Relaxed structures from a DFT study of these cases:
- an O vacancy with added 2 F near the interface of amorphous Hf0.5Zr0.5O2 on amorphous SiO2
- an O vacancy near the interface of amorphous Hf0.5Zr0.5O2 on amorphous SiO2

They can include metastable forms and reference structures, such as a clean host or a free molecule. Learned potentials proposed many of the starting structures, and made any amorphous part.

A periodic cell (F2Hf20O149Si35Zr20), relaxed in r2SCAN:
226
Lattice="11 0 0 0 11 0 0 0 24.4819" pbc="T T T"
O 7.042 3.652 0.087
Hf 8.02 7.335 0.138
Si 8.031 2.351 0.166
Zr 3.241 10.728 0.248
O 0.708 8.615 0.435
O 1.16 3.27 0.561
O 7.065 1.218 0.894
Hf 4.307 7.59 0.928
O 9.342 2.779 1.051
Zr 10.604 4.694 1.169
O 6.237 8 1.248
Hf 10.768 10.208 1.248
O 1.523 0.224 1.313
O 8.695 5.771 1.371
O 9.052 8.668 1.445
Zr 7.335 10.077 1.517
O 3.942 0.845 1.871
O 3.386 9.236 1.927
O 9.13 0.167 2.01
Zr 2.219 2.128 2.078
O 4.221 3.306 2.383
O 0.581 5.976 2.385
O 3.404 6.703 2.502
Hf 5.699 1.905 2.566
O 7.412 2.951 2.913
O 5.857 10.778 2.868
O 0.266 9.082 2.989
O 0.297 1.686 3.058
Hf 9.332 1.944 3.12
Hf 7.813 4.941 3.078
O 9.809 4.173 3.219
O 1.794 3.679 3.408
Hf 1.706 7.64 3.364
O 7.664 9.24 3.397
O 5.885 5.468 3.479
Zr 3.884 4.943 3.57
Zr 9.422 8.278 3.57
Zr 3.709 10.468 3.55
O 2.625 1.096 3.986
O 8.279 6.654 4.127
O 8.323 0.654 4.421
Zr 0.349 5.05 4.436
O 5.492 1.655 4.537
O 2.783 8.803 4.597
O 2.237 6.022 4.686
O 10.98 7.136 4.655
Zr 6.71 10.263 4.85
Hf 1.178 2.08 5.044
O 10.055 2.465 5.217
O 7.585 4.459 5.248
O 3.975 3.921 5.321
O 4.708 10.288 5.269
O 6.187 8.31 5.426
Zr 6.6 6.355 5.522
O 9.384 9.008 5.518
O 0.396 0.237 5.697
O 4.574 6.371 5.724
O 1.35 3.946 5.871
Zr 9.348 0.34 6.155
Hf 4.551 2.169 6.21
O 10.138 5.308 6.174
Hf 4.233 8.466 6.278
Zr 8.876 3.673 6.518
O 2.528 1.677 6.63
Hf 2.887 5.245 6.626
Zr 9.928 7.328 6.625
O 7.424 10.624 6.71
O 7.95 6.724 7.1
Zr 1.083 10.174 7.243
O 8.571 1.81 7.271
O 6.162 2.942 7.277
O 3.019 9.896 7.293
O 0.681 8.145 7.358
O 4.97 0.713 7.604
O 3.291 7.057 7.674
O 3.604 3.743 7.933
O 10.035 10.35 7.875
O 1.347 5.535 8.019
O 5.167 8.806 8.024
O 0.149 2.949 8.101
Zr 6.927 0.942 8.246
O 8.83 4.329 8.441
O 5.746 5.812 8.433
Zr 2 2.312 8.558
O 1.205 0.386 8.872
Hf 5.454 3.87 8.95
O 9.794 6.732 9.012
Zr 10.831 4.63 9.107
Hf 1.758 7.349 9.051
Hf 4.103 10.507 9.059
Hf 7.791 6.127 9.164
Hf 4.793 7.45 9.467
O 3.131 8.789 9.644
O 6.126 10.513 9.612
O 8.557 0.949 9.734
O 3.519 1.484 9.692
O 6.308 2.21 9.795
O 6.819 7.696 9.897
Zr 10.272 10.73 9.895
O 0.479 8.816 9.993
O 7.048 4.543 10.218
O 1.546 3.462 10.376
O 3.274 6.295 10.359
O 0.737 6.069 10.452
Hf 8.114 2.808 10.609
F 4.409 3.743 10.675
O 9.929 3.712 10.827
O 9.084 9.242 10.804
Zr 7.063 9.463 11.019
Zr 10.38 7.55 11.055
O 10.72 0.959 11.351
O 5.004 8.513 11.389
O 4.052 10.867 11.436
O 8.608 6.439 11.465
Hf 3.899 1.948 11.67
Hf 0.372 2.724 11.851
Hf 2.262 5.569 11.963
Si 4.159 9.537 12.347
O 7.183 10.921 12.321
O 7.874 2.438 12.484
O 2.133 1.554 12.57
F 3.2 3.833 12.61
O 0.892 7.113 12.568
O 5.388 1.8 12.925
O 7.192 8.127 12.943
O 0.709 4.448 13.034
Si 8.261 6.879 12.982
O 2.721 9.197 13.02
Si 6.919 1.292 13.129
O 3.352 6.385 13.421
O 9.669 7.626 13.418
O 5.164 9.719 13.639
O 0.266 2.358 14.036
O 7.775 5.788 14.033
Si 0.161 7.187 14.024
Si 1.56 1.383 14.107
Si 6.249 8.681 14.217
O 1.149 10.857 14.346
Si 1.966 9.471 14.436
Si 0.061 4.186 14.602
O 7.332 1.029 14.678
O 9.437 3.939 14.716
Si 4.293 6.263 14.705
O 5.515 7.353 14.728
O 4.877 4.746 14.813
O 0.842 8.387 14.825
O 0.088 5.872 14.885
O 2.726 1.831 15.101
O 7.276 9.419 15.225
Si 8.259 4.862 15.297
O 3.054 9.513 15.616
Si 7.732 10.91 15.756
O 7.061 3.954 15.892
O 0.691 3.836 16.077
Si 5.459 3.941 16.102
O 3.542 6.533 16.129
O 9.296 10.993 16.203
O 4.93 2.421 16.265
O 8.726 5.87 16.486
Si 3.432 1.904 16.558
O 0.419 1.347 17.009
O 6.951 0.186 17.138
Si 3.423 9.905 17.128
O 3.333 0.493 17.308
Si 0.964 2.872 17.329
O 4.883 4.675 17.44
O 4.957 9.568 17.419
Si 10.056 0.603 17.507
O 2.57 2.884 17.509
Si 4.276 6.176 17.534
O 5.596 7.07 17.756
Si 8.973 5.775 18.08
O 2.531 9.08 18.181
Si 6.212 10.218 18.174
O 9.194 1.729 18.308
O 8.854 4.245 18.541
O 10.35 6.493 18.527
O 10.334 10.461 18.627
O 0.268 3.303 18.73
O 3.239 6.518 18.72
O 7.098 8.957 18.673
O 7.857 6.503 18.951
Si 6.592 7.446 18.955
Si 9.713 3.034 19.124
Si 2.655 7.924 19.309
O 5.885 0.098 19.486
Si 10.684 7.198 19.948
O 1.209 7.665 19.887
Si 9.84 10.142 20.148
O 9.821 8.535 20.286
O 5.908 7.209 20.393
O 3.623 8.443 20.517
O 8.365 10.721 20.453
Si 6.916 0.385 20.698
O 9.518 2.87 20.728
O 7.074 1.975 20.88
O 10.453 6.13 21.156
O 10.845 10.865 21.212
Si 4.679 7.549 21.374
Si 8.217 2.784 21.691
O 3.883 6.235 21.872
O 6.249 10.791 22.035
O 7.655 4.248 22.066
O 1.016 7.478 22.628
O 5.347 8.379 22.607
Si 0.365 0.285 22.683
O 0.923 1.83 22.696
Si 10.638 6.56 22.718
O 2.526 4.081 22.896
O 5.124 4.173 22.88
Si 3.805 5.103 23.047
O 1.672 10.242 23.006
O 8.493 2.017 23.112
O 9.385 7.417 23.221
Si 6.098 9.697 23.183
Si 6.631 4.585 23.285
Si 1.89 2.772 23.624
Si 1.562 8.635 23.577
O 6.751 6.118 23.692
O 10.799 5.348 23.788
O 7.5 9.351 23.927
O 10.374 10.957 23.889
O 3.132 8.589 23.986
O 3.017 1.768 24.231
O 5.22 10.297 24.414
O 3.854 5.894 24.451

A periodic cell (F2Hf20O149Si35Zr20), relaxed in r2SCAN:
226
Lattice="11 0 0 0 11 0 0 0 24.4819" pbc="T T T"
O 7.037 3.65 0.095
Hf 8.014 7.332 0.144
Si 8.026 2.348 0.173
Zr 3.235 10.726 0.255
O 0.7 8.613 0.441
O 1.154 3.267 0.568
O 7.059 1.215 0.901
Hf 4.302 7.588 0.934
O 9.337 2.776 1.058
Zr 10.599 4.692 1.176
O 1.517 0.222 1.319
O 6.231 7.998 1.254
Hf 10.762 10.206 1.255
O 8.69 5.768 1.378
O 9.046 8.665 1.451
Zr 7.329 10.074 1.523
O 3.936 0.842 1.877
O 3.38 9.233 1.933
O 9.124 0.164 2.017
Zr 2.213 2.125 2.086
O 4.215 3.304 2.389
O 0.576 5.973 2.39
O 3.399 6.701 2.508
Hf 5.693 1.903 2.573
O 7.407 2.948 2.92
O 5.852 10.776 2.875
O 0.26 9.079 2.995
O 0.292 1.682 3.065
Hf 9.327 1.941 3.127
Hf 7.808 4.938 3.085
O 9.803 4.17 3.225
O 1.787 3.675 3.415
Hf 1.701 7.638 3.37
O 7.658 9.237 3.403
O 5.881 5.466 3.486
Zr 3.879 4.941 3.577
Zr 9.416 8.275 3.576
Zr 3.704 10.465 3.557
O 2.619 1.092 3.992
O 8.274 6.652 4.134
O 8.318 0.651 4.428
Zr 0.344 5.047 4.442
O 5.485 1.653 4.544
O 2.777 8.8 4.604
O 2.232 6.02 4.692
O 10.974 7.133 4.661
Zr 6.706 10.26 4.857
Hf 1.172 2.078 5.051
O 10.05 2.462 5.224
O 3.97 3.918 5.327
O 7.58 4.456 5.255
O 4.704 10.285 5.275
O 6.183 8.307 5.433
Zr 6.595 6.352 5.53
O 9.379 9.005 5.524
O 0.39 0.234 5.704
O 4.569 6.368 5.731
O 1.345 3.944 5.878
Zr 9.343 0.337 6.162
Hf 4.545 2.167 6.218
O 10.133 5.305 6.18
Hf 4.228 8.463 6.285
Zr 8.872 3.671 6.526
O 2.523 1.675 6.636
Hf 2.881 5.242 6.633
Zr 9.924 7.325 6.631
O 7.419 10.621 6.717
O 7.946 6.721 7.107
Zr 1.077 10.171 7.25
O 8.566 1.808 7.277
O 6.157 2.939 7.283
O 3.013 9.893 7.3
O 0.676 8.142 7.364
O 4.965 0.71 7.611
O 3.286 7.054 7.681
O 3.6 3.74 7.939
O 10.03 10.346 7.881
O 1.342 5.532 8.026
O 5.162 8.803 8.031
O 0.144 2.947 8.107
Zr 6.922 0.94 8.253
O 8.826 4.326 8.448
O 5.741 5.809 8.439
Zr 1.994 2.309 8.565
O 1.198 0.383 8.878
Hf 5.449 3.867 8.957
O 9.79 6.728 9.02
Zr 10.827 4.627 9.115
Hf 1.753 7.346 9.058
Hf 4.099 10.504 9.066
Hf 7.786 6.125 9.171
Hf 4.788 7.447 9.474
O 6.121 10.511 9.619
O 8.553 0.947 9.741
O 3.513 1.481 9.699
O 3.126 8.786 9.651
O 6.303 2.207 9.802
O 6.814 7.693 9.904
Zr 10.267 10.727 9.902
O 0.474 8.813 9.999
O 7.043 4.54 10.225
O 1.54 3.459 10.381
O 3.27 6.292 10.366
O 0.733 6.066 10.459
Hf 8.11 2.805 10.616
F 4.403 3.74 10.681
O 9.924 3.709 10.834
O 9.079 9.239 10.812
Zr 7.058 9.46 11.026
Zr 10.375 7.547 11.061
O 10.716 0.957 11.358
O 4.999 8.51 11.396
O 4.048 10.864 11.444
O 8.603 6.437 11.472
Hf 3.895 1.945 11.676
Hf 0.367 2.721 11.858
Hf 2.258 5.567 11.971
O 7.178 10.919 12.328
Si 4.154 9.535 12.353
O 7.87 2.436 12.491
O 2.129 1.552 12.577
F 3.195 3.831 12.616
O 0.887 7.111 12.574
O 5.384 1.798 12.933
O 0.706 4.446 13.041
Si 8.256 6.876 12.989
O 7.186 8.124 12.951
O 2.715 9.195 13.025
Si 6.914 1.289 13.136
O 3.349 6.384 13.428
O 9.663 7.622 13.425
O 5.159 9.716 13.646
O 0.262 2.356 14.042
O 7.769 5.784 14.038
Si 0.156 7.184 14.031
Si 1.556 1.381 14.114
Si 6.244 8.678 14.226
Si 1.961 9.468 14.441
O 1.145 10.856 14.352
Si 0.056 4.183 14.609
O 7.328 1.027 14.685
O 9.432 3.937 14.72
Si 4.289 6.26 14.713
O 5.51 7.351 14.739
O 4.872 4.744 14.821
O 0.836 8.386 14.831
O 0.084 5.869 14.892
O 2.722 1.831 15.107
O 7.273 9.417 15.231
Si 8.254 4.858 15.302
O 3.049 9.51 15.62
Si 7.731 10.908 15.762
O 7.056 3.95 15.899
O 0.684 3.833 16.085
Si 5.455 3.939 16.109
O 3.534 6.528 16.136
O 9.297 10.991 16.206
O 4.925 2.419 16.274
O 8.722 5.866 16.49
Si 3.426 1.902 16.565
O 0.417 1.344 17.017
O 6.957 0.184 17.147
Si 3.42 9.903 17.131
O 3.323 0.491 17.315
Si 0.959 2.871 17.337
O 4.882 4.675 17.448
O 4.958 9.575 17.414
Si 10.052 0.601 17.513
O 2.565 2.884 17.516
Si 4.265 6.172 17.543
O 5.577 7.076 17.771
Si 8.966 5.774 18.085
O 2.535 9.074 18.185
Si 6.209 10.219 18.179
O 9.19 1.728 18.313
O 8.85 4.244 18.548
O 10.341 6.494 18.533
O 10.327 10.459 18.633
O 0.263 3.302 18.738
O 3.223 6.508 18.727
O 7.089 8.956 18.683
O 7.844 6.498 18.95
Si 6.582 7.444 18.964
Si 9.708 3.032 19.13
Si 2.649 7.918 19.314
O 5.878 0.099 19.49
O 1.199 7.671 19.891
Si 10.677 7.199 19.955
Si 9.833 10.141 20.154
O 9.811 8.534 20.294
O 5.906 7.206 20.405
O 3.618 8.435 20.522
O 8.357 10.722 20.458
Si 6.908 0.383 20.703
O 9.511 2.867 20.733
O 7.065 1.973 20.89
O 10.448 6.129 21.161
O 10.838 10.863 21.218
Si 4.674 7.544 21.382
Si 8.209 2.781 21.698
O 3.877 6.229 21.879
O 6.24 10.785 22.038
O 7.649 4.246 22.074
O 1.01 7.476 22.634
O 5.338 8.374 22.617
Si 0.358 0.283 22.689
O 0.916 1.828 22.703
Si 10.632 6.557 22.724
O 2.519 4.077 22.903
O 5.118 4.169 22.889
O 1.665 10.24 23.013
O 8.487 2.014 23.119
Si 3.799 5.099 23.055
O 9.379 7.413 23.227
Si 6.091 9.694 23.189
Si 6.625 4.582 23.293
Si 1.883 2.769 23.631
Si 1.555 8.633 23.583
O 6.744 6.115 23.7
O 10.794 5.345 23.794
O 7.493 9.348 23.932
O 10.367 10.956 23.896
O 3.124 8.588 23.993
O 3.011 1.766 24.237
O 5.214 10.295 24.42
O 3.848 5.891 24.457

A periodic cell (F2Hf20O149Si35Zr20, charge +1, net moment 1 μB), relaxed in r2SCAN:
226
Lattice="11 0 0 0 11 0 0 0 24.4819" pbc="T T T"
O 7.018 3.655 0.096
Hf 7.993 7.337 0.128
Si 8.003 2.35 0.16
Zr 3.227 10.723 0.239
O 0.673 8.618 0.439
O 1.14 3.271 0.607
O 7.038 1.222 0.899
Hf 4.283 7.579 0.936
O 9.314 2.779 1.053
Zr 10.556 4.686 1.149
O 1.516 0.212 1.315
O 6.208 8.003 1.254
Hf 10.747 10.212 1.257
O 8.67 5.777 1.389
O 9.029 8.665 1.445
Zr 7.301 10.073 1.508
O 3.919 0.843 1.882
O 3.371 9.228 1.936
O 9.09 0.152 2.015
Zr 2.183 2.088 2.094
O 4.152 3.313 2.431
O 0.571 5.921 2.412
O 3.38 6.696 2.532
Hf 5.661 1.912 2.562
O 7.379 2.949 2.927
O 5.84 10.787 2.878
O 0.257 1.62 3.041
O 0.251 9.065 2.993
Hf 9.296 1.924 3.115
Hf 7.798 4.933 3.093
O 9.777 4.155 3.217
Hf 1.688 7.633 3.397
O 7.633 9.223 3.393
O 5.876 5.469 3.515
Zr 9.393 8.268 3.548
Zr 3.707 10.447 3.546
O 1.708 3.592 3.585
Zr 3.903 4.967 3.612
O 2.568 1.029 3.971
O 8.27 6.645 4.152
O 8.305 0.642 4.436
Zr 0.296 5.036 4.412
O 5.446 1.666 4.532
O 10.964 7.129 4.645
O 2.781 8.778 4.619
O 2.21 5.974 4.733
Zr 6.699 10.251 4.849
Hf 1.137 1.988 5.046
O 10.06 2.452 5.194
O 7.599 4.455 5.276
O 4.701 10.284 5.279
O 3.956 3.929 5.362
O 6.192 8.304 5.456
O 9.365 9.001 5.507
Zr 6.619 6.35 5.565
O 0.377 0.164 5.702
O 4.569 6.384 5.729
O 1.351 3.897 5.947
Zr 9.329 0.274 6.163
Hf 4.553 2.165 6.224
O 10.158 5.298 6.163
Hf 4.241 8.483 6.296
Zr 8.904 3.642 6.532
O 2.536 1.647 6.605
Zr 9.943 7.333 6.608
Hf 2.942 5.288 6.671
O 7.405 10.61 6.719
O 7.984 6.732 7.117
O 8.606 1.777 7.277
O 6.189 2.926 7.284
O 3.01 9.901 7.334
Zr 1.07 10.155 7.28
O 0.695 8.127 7.359
O 4.98 0.713 7.621
O 3.329 7.065 7.715
O 0.212 3.08 7.806
O 3.621 3.729 7.939
O 10.01 10.287 7.89
O 1.373 5.558 8.019
O 5.18 8.813 8.044
Zr 6.942 0.939 8.255
O 8.857 4.315 8.443
O 5.769 5.807 8.411
Zr 2.023 2.292 8.538
O 1.1 0.456 8.856
Hf 5.48 3.864 8.946
O 9.824 6.695 9.033
Zr 10.85 4.651 9.102
Hf 1.772 7.358 9.08
Hf 4.15 10.488 9.083
Hf 7.812 6.124 9.179
Hf 4.808 7.44 9.48
O 6.168 10.507 9.622
O 8.575 0.97 9.738
O 3.491 1.449 9.683
O 3.143 8.791 9.668
O 6.305 2.2 9.814
O 6.831 7.685 9.902
Zr 10.249 10.729 9.916
O 0.482 8.815 9.992
O 1.451 3.403 10.247
O 7.053 4.54 10.219
O 3.288 6.297 10.382
O 0.757 6.063 10.465
Hf 8.107 2.805 10.637
F 4.385 3.715 10.633
O 9.931 3.697 10.797
O 9.086 9.229 10.825
Zr 10.386 7.546 11.072
Zr 7.066 9.448 11.055
O 10.703 0.947 11.388
O 5.017 8.508 11.392
O 4.091 10.862 11.439
O 8.613 6.435 11.464
Hf 3.929 1.934 11.667
Hf 0.371 2.715 11.841
Hf 2.281 5.623 12.017
O 7.2 10.931 12.324
Si 4.175 9.531 12.358
O 2.151 1.574 12.549
O 7.882 2.446 12.511
F 3.191 3.855 12.56
O 0.899 7.144 12.577
O 5.4 1.801 12.936
O 0.716 4.458 13.006
Si 8.258 6.863 12.987
O 7.19 8.114 12.959
O 2.728 9.204 13.01
Si 6.932 1.291 13.154
O 9.667 7.609 13.419
O 3.378 6.416 13.456
O 5.182 9.706 13.646
O 0.288 2.372 14.018
O 7.765 5.766 14.022
Si 0.162 7.202 14.038
Si 1.584 1.399 14.098
Si 6.264 8.675 14.249
O 1.171 10.875 14.328
Si 1.972 9.482 14.431
Si 0.076 4.189 14.595
O 7.338 1.022 14.698
O 9.452 3.949 14.694
O 4.883 4.747 14.834
Si 4.31 6.268 14.75
O 5.534 7.355 14.783
O 0.832 8.414 14.824
O 0.125 5.874 14.879
O 2.751 1.852 15.086
O 7.306 9.419 15.233
Si 8.266 4.852 15.292
O 3.065 9.508 15.6
Si 7.768 10.906 15.773
O 7.073 3.943 15.895
O 0.695 3.834 16.071
Si 5.472 3.94 16.122
O 9.338 0 16.19
O 3.529 6.519 16.156
O 4.94 2.42 16.284
O 8.739 5.872 16.466
Si 3.436 1.906 16.56
O 0.44 1.353 17.018
Si 3.443 9.904 17.111
O 7.025 0.176 17.173
O 3.305 0.491 17.296
Si 0.972 2.882 17.334
O 4.995 9.619 17.352
Si 10.073 0.613 17.51
O 2.58 2.899 17.504
O 4.912 4.686 17.46
Si 4.241 6.159 17.573
O 5.504 7.117 17.832
Si 8.961 5.79 18.067
O 2.583 9.048 18.162
Si 6.222 10.229 18.18
O 9.207 1.744 18.298
O 8.865 4.261 18.534
O 10.322 6.535 18.521
O 10.331 10.472 18.638
O 0.275 3.318 18.733
O 3.169 6.463 18.741
O 7.062 8.958 18.727
O 7.811 6.492 18.91
Si 6.559 7.444 18.993
Si 9.717 3.048 19.12
Si 2.644 7.904 19.306
O 5.863 0.121 19.477
Si 10.665 7.23 19.944
O 1.183 7.721 19.883
Si 9.82 10.161 20.154
O 9.79 8.554 20.303
O 8.347 10.751 20.448
O 5.923 7.176 20.451
O 3.628 8.414 20.507
Si 6.891 0.4 20.693
O 9.499 2.881 20.723
O 7.043 1.989 20.891
O 10.443 6.145 21.144
O 10.82 10.879 21.229
Si 4.668 7.532 21.391
Si 8.198 2.793 21.686
O 3.856 6.232 21.9
O 6.228 10.787 22.026
O 7.638 4.256 22.077
O 0.999 7.476 22.638
O 5.311 8.38 22.63
Si 0.34 0.293 22.698
O 0.896 1.839 22.731
Si 10.62 6.559 22.707
O 2.495 4.084 22.928
O 5.098 4.165 22.894
O 1.65 10.247 23.022
O 8.473 2.023 23.111
Si 3.782 5.097 23.067
O 9.364 7.405 23.225
Si 6.075 9.7 23.178
Si 6.606 4.583 23.289
Si 1.534 8.637 23.585
Si 1.865 2.777 23.654
O 6.719 6.115 23.705
O 10.775 5.34 23.78
O 7.476 9.348 23.927
O 10.353 10.966 23.909
O 3.104 8.59 24.003
O 2.991 1.775 24.264
O 5.209 10.31 24.419
O 3.833 5.881 24.477

A periodic cell (F2Hf20O149Si35Zr20, charge +2), relaxed in r2SCAN:
226
Lattice="11 0 0 0 11 0 0 0 24.4819" pbc="T T T"
O 3.805 5.837 0.048
Si 7.968 2.352 0.134
O 6.993 3.669 0.093
Hf 7.938 7.355 0.081
Zr 3.197 10.699 0.247
O 0.626 8.598 0.441
O 1.087 3.278 0.636
O 6.996 1.226 0.879
O 9.281 2.772 1.028
Hf 4.234 7.542 0.982
Zr 10.502 4.704 1.123
O 8.613 5.796 1.327
O 6.156 8.017 1.259
Hf 10.708 10.188 1.265
O 1.479 0.173 1.36
O 8.976 8.659 1.449
Zr 7.274 10.083 1.496
O 3.866 0.826 1.901
O 3.378 9.222 1.929
O 9.054 0.164 2.012
Zr 2.126 2.061 2.098
Hf 5.615 1.896 2.527
O 4.08 3.28 2.451
O 0.525 5.868 2.471
O 3.285 6.679 2.593
O 7.319 2.943 2.894
O 5.798 10.788 2.855
Hf 7.691 4.934 2.991
O 0.205 9.004 3.018
O 0.217 1.609 3.064
Hf 9.267 1.95 3.091
O 9.675 4.193 3.121
O 7.638 9.304 3.425
O 5.775 5.459 3.46
Hf 1.59 7.552 3.49
Zr 9.33 8.238 3.534
Zr 3.635 10.417 3.541
Zr 3.815 4.928 3.62
O 1.678 3.561 3.698
O 2.523 1.007 3.979
O 8.152 6.652 4.05
Zr 0.162 4.908 4.438
O 8.351 0.707 4.49
O 5.499 1.639 4.537
O 10.866 7.054 4.675
O 2.728 8.75 4.657
O 2.113 5.879 4.846
Zr 6.63 10.34 4.818
Hf 1.125 1.978 5.063
O 10.134 2.786 5.097
O 7.523 4.484 5.206
O 4.636 10.317 5.282
O 3.958 3.93 5.398
O 6.151 8.358 5.414
Zr 6.598 6.391 5.5
O 9.336 8.941 5.536
O 0.325 0.192 5.733
O 4.548 6.415 5.727
Zr 9.287 0.044 6.191
Hf 4.602 2.169 6.209
O 10.09 5.277 6.221
O 1.258 3.813 6.252
Hf 4.236 8.508 6.298
Zr 8.775 3.618 6.479
O 2.589 1.633 6.583
Hf 2.976 5.319 6.704
Zr 9.957 7.296 6.656
O 7.338 10.585 6.724
O 7.951 6.71 7.093
O 8.726 1.707 7.205
O 6.321 2.939 7.268
Zr 1.095 10.165 7.286
O 0.502 3.263 7.394
O 0.739 8.142 7.359
O 3.033 9.938 7.382
O 5.019 0.776 7.662
O 3.365 7.079 7.75
O 10.025 10.19 7.934
O 3.689 3.714 7.952
O 1.39 5.606 8.028
O 5.206 8.817 8.053
Zr 7.021 0.965 8.256
O 8.932 4.238 8.431
O 5.77 5.797 8.439
Zr 2.186 2.228 8.553
O 1.047 0.526 8.822
Hf 5.542 3.847 8.945
O 9.841 6.683 8.985
Zr 10.884 4.7 9.068
Hf 1.799 7.394 9.107
Hf 4.253 10.461 9.1
Hf 7.825 6.126 9.156
Hf 4.833 7.428 9.488
O 6.267 10.506 9.61
O 8.651 1.016 9.712
O 3.545 1.416 9.725
O 3.178 8.81 9.69
O 6.365 2.193 9.823
O 6.865 7.679 9.892
Zr 10.276 10.736 9.947
O 0.51 8.825 10.017
O 1.371 3.35 10.074
O 7.101 4.541 10.206
O 3.292 6.316 10.402
O 0.753 6.067 10.466
F 4.431 3.68 10.621
Hf 8.167 2.824 10.65
O 9.974 3.742 10.796
O 9.115 9.234 10.849
Zr 10.407 7.555 11.104
Zr 7.094 9.435 11.084
O 10.726 0.968 11.414
O 8.643 6.44 11.447
O 5.053 8.507 11.386
O 4.183 10.866 11.466
Hf 4.012 1.927 11.716
Hf 0.411 2.736 11.82
Hf 2.314 5.684 12.065
O 7.243 10.94 12.321
Si 4.219 9.523 12.376
O 2.203 1.6 12.533
O 7.945 2.447 12.521
F 3.199 3.886 12.504
O 0.922 7.182 12.589
O 5.47 1.814 12.984
O 0.751 4.48 12.988
Si 8.274 6.838 12.979
O 7.209 8.09 12.966
O 2.759 9.214 12.999
Si 7.005 1.291 13.179
O 9.683 7.587 13.416
O 3.436 6.449 13.475
O 5.227 9.677 13.66
O 0.33 2.395 13.989
O 7.775 5.724 13.987
Si 1.623 1.417 14.087
Si 0.179 7.218 14.056
Si 6.31 8.655 14.279
O 1.201 10.893 14.291
Si 1.994 9.497 14.42
Si 0.112 4.196 14.592
O 7.412 1.001 14.713
O 9.489 3.959 14.687
O 4.901 4.737 14.841
Si 4.351 6.266 14.783
O 5.586 7.34 14.834
O 0.839 8.445 14.821
O 0.174 5.882 14.878
O 2.789 1.856 15.079
O 7.374 9.4 15.23
Si 8.283 4.84 15.279
O 3.089 9.514 15.58
Si 7.844 10.881 15.787
O 7.097 3.926 15.884
O 0.734 3.833 16.06
Si 5.498 3.931 16.133
O 3.533 6.505 16.164
O 9.415 10.983 16.186
O 4.968 2.412 16.299
O 8.735 5.89 16.432
Si 3.46 1.9 16.567
O 0.483 1.361 17.02
Si 3.479 9.897 17.094
O 7.118 0.132 17.196
O 3.31 0.481 17.292
Si 1.004 2.893 17.338
O 5.045 9.648 17.283
Si 10.121 0.615 17.516
O 2.612 2.905 17.503
O 4.947 4.696 17.464
Si 4.213 6.138 17.597
O 5.418 7.153 17.904
Si 8.94 5.802 18.039
O 2.641 9.012 18.135
Si 6.246 10.216 18.177
O 9.243 1.75 18.284
O 8.89 4.266 18.483
O 10.278 6.58 18.499
O 0.297 3.334 18.73
O 3.102 6.406 18.739
O 10.37 10.484 18.654
O 7.032 8.936 18.781
O 7.751 6.45 18.869
Si 6.522 7.423 19.032
Si 9.733 3.063 19.102
Si 2.633 7.876 19.289
O 5.858 0.136 19.445
O 1.157 7.759 19.849
Si 10.642 7.257 19.924
Si 9.816 10.177 20.155
O 9.761 8.57 20.305
O 8.346 10.789 20.417
O 5.922 7.122 20.501
O 3.623 8.37 20.489
Si 6.884 0.424 20.661
O 9.484 2.913 20.705
O 7.026 2.015 20.857
O 10.424 6.161 21.116
O 10.804 10.874 21.254
Si 4.651 7.515 21.408
Si 8.177 2.814 21.659
O 3.824 6.239 21.957
O 6.229 10.807 21.998
O 7.61 4.271 22.07
O 0.965 7.49 22.622
O 5.277 8.412 22.619
Si 0.317 0.289 22.72
Si 10.588 6.57 22.68
O 0.86 1.837 22.758
O 5.063 4.15 22.901
O 2.46 4.077 22.958
O 8.437 2.032 23.086
Si 3.751 5.083 23.099
O 1.632 10.244 23.056
O 9.325 7.408 23.199
Si 6.039 9.735 23.154
Si 6.57 4.587 23.276
Si 1.505 8.622 23.598
Si 1.819 2.78 23.683
O 6.66 6.124 23.688
O 10.749 5.356 23.76
O 7.431 9.371 23.926
O 10.328 10.959 23.932
O 3.072 8.555 24.032
O 2.926 1.774 24.326
O 5.165 10.367 24.377
